Ni4CuSe8 (F-43m, No. 216), (001) facet, 14.8 Å thick film; HSE; density of states within about 0.2 eV of the Fermi level 0.258 states/eV per atom
La3Co2In4 (P3), Hg substituting for In (next to 3 In and 6 La), 1 in 12; mBEEF (remark: doubtful: it includes the strain energy of another functional's geometry); substitution energy -0.25 eV
MgHfN2 (P3m1, No. 156); r²SCAN; computed band gap 2.81 eV
Sc2GeTe (R3m); GGA-PBEsol; computed band gap 0.00 eV
BeGeAs2 (I-42d), (110) surface, 15.3 Å film; MS2; computed smallest direct gap 1.185 eV
LaPtAs (P63/mmc), neutral As vacancy, 36-atom cell, from the pure elements; MS1 (remark: doubtful: it includes the strain energy of another functional's geometry); formation energy 3.59 eV
Cd6SSeTe4 (P3m1), P substituting for Te (site 3 of 4), 1 in 12; optPBE-vdW; computed gap between filled and empty levels 0.000 eV
CdZn3S3Se (Pmm2, No. 25); HSE; computed widest gap near the Fermi level 2.572 eV; computed gap between filled and empty levels 2.572 eV
Ca2Mg3Au2Ga (Cm), (010) surface, 6.5 Å film; SOGGA; density of states within about 0.2 eV of the Fermi level 0.526 states/eV per atom
HfAu5 (C2/m); GGA-PBEsol; formation energy -0.31 eV per atom
KAgC2 (P4/mmm, No. 123), (110) facet, 12.0 Å thick film; r2SCAN+rVV10; surface energy 0.25 J/m²
Pt2PdTe4Se2 (Cm); rVV10; volume 24.8 Å³ per atom